r²SCAN run on tetragonal MgPt₉Zn₂ in P4/mmm finished: CIELAB lightness L* = 85, CIELAB a* = -4, CIELAB b* = 1, C*ab = 4